{"formula": "trigonal In3PS2", "sg": "P3m1, #156", "xc": "r2SCAN+rVV10", "density [g/cm³]": 4.67, "energy above competing phases [meV/atom]": 42, "cohesive energy [eV/atom]": 3.49}
{"formula": "tetragonal BeAs", "sg": "P4/nmm, #129", "xc": "r2SCAN+rVV10, for the best-conducting or the mean polarisation", "energy of the lowest plasmon for the best-conducting or the mean polarisation [eV]": 3.38}
{"formula": "PtAu2Al6", "sg": "Immm", "xc": "DFT-r2SCAN", "formation energy [eV/atom]": -0.7}
{"formula": "tetragonal LiGaH4", "sg": "I-4, #82", "xc": "G0W0 with spin-orbit coupling", "calculated band gap [eV]": 7.7}